Formula  Space group  Case  Theory  Remark  Result  measured
Cu1 Ni1 S2  P-4m2  -  rev-vdW-DF2  -  formation energy from the elements -0.23 eV atom⁻¹  -
HgCd2S2Se  I-4m2  -  DFT-LDA  -  volume 25.1 Å^3/atom  -
NbZr3N4  Pmmm  -  GGA-PBEsol  -  ρ 7.659 g/cm3; mean NN distance 2.244 Å; a-axis length 3.194 Å; lattice parameter b 4.505 Å; c-axis lattice parameter 6.367 Å; mean Nb-site bond distance (CN = 6) 2.250 Å  -
CdZn2S3  Cc  at 8 GPa  Stillinger-Weber (force field)  -  volume 19.7 Å^3/atom  -
Ag5 La1  F-43m  -  GGA-PBEsol  -  directionally averaged resistivity–mean free path product 26.95 10⁻¹⁶ Ω m²; ν (Hill average) 0.362; polycrystalline longitudinal elastic wave velocity vl 3.762 km/s; transverse sound velocity vt of the polycrystalline aggregate 1.750 km/s; θD from elastic constants 217.3 K  -
As1 Ba2 In1 O6  Fm-3m  -  HSE06 hybrid DFT  -  formation energy from the elements -2.08 eV atom⁻¹  -
Al2 Mo3 Ta1 Ti2  C2  -  GGA-PBEsol  without LO-TO splitting  highest optical phonon frequency at Γ 337 1/cm  -
Pt1 Zr1  Pmma  on the lattice of TiPt  HSE06 hybrid DFT  -  computed bandgap 0.00 eV  unstrained Pt1 Zr1 (A3): band gap = 0 eV (a metal, no gap)
HfSe2  R-3m  on the lattice of TiSe2  rVV10  -  electronic density of states near the Fermi level (within about 0.2 eV) 0.168 states/eV per atom; average Fermi velocity 4.681 10⁵ m/s  -
Cu2 Ga3 La1  P6/mmm  -  LAK  -  formation energy from the elements -0.47 eV atom⁻¹  -
Ca1 Mg6 Sc1  P-6m2  -  GGA-PBEsol  -  electronic density of states near the Fermi level (within about 0.2 eV) 0.816 states/eV per atom; GH 17.64 GPa; isotropic Young's modulus in the Voigt–Reuss–Hill (VRH) scheme 45.75 GPa; elastic modulus C11 58.20 GPa; elastic modulus C12 36.07 GPa; elastic modulus C13 16.89 GPa  -
Bi1 Mg2 O6 Sb1  R-3  -  r²SCAN+D3(BJ)  -  volume 13.0 Å^3/atom  -
B2 VRu  Pm-3m  -1.5% biaxial strain in the (110) plane  DFT-LDA  -  electronic density of states near the Fermi level (within about 0.2 eV) 1.603 states/eV per atom; average Fermi velocity 3.013 10⁵ m/s; elastic strain energy 7.040 meV/atom; mean in-plane stress σ∥ (positive = tensile) -6.109 GPa  -
Ge1 Li1 Rh2  Fm-3m  on the lattice of LiCu2Ge  r2SCAN meta-GGA  -  electron-phonon coupling strength λ 0.121; average distance an electron travels between collisions at 300 K 33.16 nm  -
MgB2GeO6  R-3  +1.5% biaxial strain in the (11-20) plane  GGA-PBEsol  without LO-TO splitting  highest optical phonon frequency at Γ 1229 1/cm  -
ordered MgSe0.4Te0.6  I-4m2  +0.8% uniaxial strain along [001]  r2SCAN meta-GGA  -  elastic strain energy 0.134 meV/atom; uniaxial stress (tension positive) 0.178 GPa  -
HfZr2O6  P-31m  -  MACE-MPA-0+D3(BJ) (machine-learned potential)  -  GH 96.03 GPa; isotropic Young's modulus in the Voigt–Reuss–Hill (VRH) scheme 248.4 GPa; elastic modulus C11 359.2 GPa; elastic modulus C12 169.0 GPa; elastic modulus C13 151.5 GPa; elastic modulus C33 216.3 GPa  -
ordered AlAs0.5P0.25Sb0.25  I-4  -  AM05  -  formation energy from the elements -0.32 eV atom⁻¹  -
Ag2 Mg1 O4 Si1  C2/m  -  r2SCAN meta-GGA  -  volume 11.2 Å^3/atom  -
Ba1 Ca1 Fe1 O5 Sr1  Imm2  -  r²SCAN+rVV10  -  net magnetic moment μ 0.30 μB per atom  -
Sn2Si3  Imm2  at 1.5 GPa  PET-OMAD-S (machine-learned potential)  -  volume 24.7 Å^3/atom  -
As1 Pt1  P-3m1  -  GGA-PBEsol  -  wavenumber of the lowest-lying optical phonon at the Brillouin zone centre (negative if imaginary) 97.14 1/cm; basal-plane ρe-ph at 300 K 8.213 micro-ohm cm; c-axis resistivity due to electron-phonon scattering at 300 K 14.77 micro-ohm cm; electron-phonon coupling strength λ 0.417; average distance an electron travels between collisions at 300 K 11.66 nm  -
Al2SnSe  I-42d  -  PET-OMat-S (machine-learned potential)  -  formation energy from the elements -0.23 eV atom⁻¹  -
ordered TaW0.5Mo0.5Se4  P3m1  -  DFT-LDA  doubtful: it includes the strain energy of another functional's geometry  formation energy from the elements -0.72 eV atom⁻¹  -
Sc2HfO2  Immm  -  HSE06 hybrid DFT  -  computed bandgap 0.00 eV  -
Zn2TeSe  P-4m2  -  HSE06 hybrid DFT  doubtful: it includes the strain energy of another functional's geometry  mixing enthalpy with respect to F-43m ZnTe and F-43m ZnSe 23.84 meV/atom  -
anti-CdI2-type Ti2O  -  +4.5% shear strain between [11-20] and [1-100]  PBEsol+DMFT  -  largest paramagnetic-state d-shell local moment at long times 0.083 μ_B; highest instantaneous on-site magnetic moment of the d electrons 1.575 μ_B; m*/m_band 1.221  -
Ag1 Al1 Ba1 Mg2  I4mm  -  PET-OMat-S (machine-learned potential)  -  volume 27.4 Å^3/atom  -
ordered In0.75Al0.25P0.5As0.5  Amm2  +1.5% uniaxial strain along [001], other dimensions held  PET-OMAD-S (machine-learned potential)  -  wavenumber of the lowest-lying optical phonon at the Brillouin zone centre (negative if imaginary) 44.52 1/cm  -
Hg1 Se4 Si1 Tl2  I-42m  -  rev-vdW-DF2  -  computed bandgap 0.00 eV  -
ordered Hg0.2Zn0.8Te0.8S0.2  I-4  -  PET-MAD-S 1.6 (machine-learned potential)  -  volume 27.6 Å^3/atom  -
β-W-type Nb3In  -  -0.5% biaxial strain in the (110) plane  GGA-PBEsol  -  wavenumber of the lowest-lying optical phonon at the Brillouin zone centre (negative if imaginary) 52.25 1/cm  -